{"compound": "trigonal lithium gallium nitride LiGaN", "space_group": "P-3m1, no. 164", "method": "a calculation of effective masses (r²SCAN on HSE06's structure, without spin-orbit coupling)", "mh* along the lightest direction [m_0]": 0.21, "largest principal effective mass of holes [m_0]": 7.67, "energy separation to the next band at the valence band maximum [eV]": 0.90, "closest approach in energy of the next band to the lowest conduction band in the vicinity of the CBM [eV]": 3.05, "minimum energy spacing between the highest and second-highest valence bands near the band edge [eV]": 0.81}
{"compound": "rhombohedral HfSeS", "space_group": "R3m, no. 160", "method": "a calculation of effective masses (r²SCAN on HSE06+D3's structure, without spin-orbit coupling)", "mh* along the lightest direction [m_0]": 0.33, "largest principal effective mass of holes [m_0]": 1.61, "energy separation to the next band at the valence band maximum [eV]": 0.00, "closest approach in energy of the next band to the lowest conduction band in the vicinity of the CBM [eV]": 2.94, "minimum energy spacing between the highest and second-highest valence bands near the band edge [eV]": 0.00}
{"compound": "orthorhombic thallium silver selenide TlAgSe", "space_group": "Pnma, no. 62", "method": "a calculation of effective masses (r²SCAN on HSE06+D3's structure, without spin-orbit coupling)", "mh* along the lightest direction [m_0]": 0.44, "largest principal effective mass of holes [m_0]": 0.69, "energy separation to the next band at the valence band maximum [eV]": 0.35, "closest approach in energy of the next band to the lowest conduction band in the vicinity of the CBM [eV]": 0.48, "minimum energy spacing between the highest and second-highest valence bands near the band edge [eV]": 0.02}
{"compound": "orthorhombic lanthanum titanium oxynitride (LaTiO2N)", "space_group": "Ima2, no. 46", "method": "a calculation of effective masses (r²SCAN on HSE06's structure, without spin-orbit coupling)", "mh* along the lightest direction [m_0]": 0.34, "largest principal effective mass of holes [m_0]": 22.84, "energy separation to the next band at the valence band maximum [eV]": 0.98, "closest approach in energy of the next band to the lowest conduction band in the vicinity of the CBM [eV]": 0.04, "minimum energy spacing between the highest and second-highest valence bands near the band edge [eV]": 0.67, "direction-averaged effective mass of electrons or holes, whichever is heavier (r2SCAN) [m_0]": 0.96}